{"formula": "Sr2Pb4I11Br", "sg": "Pm", "xc": "rVV10", "calculated energy gap [eV]": 2.08}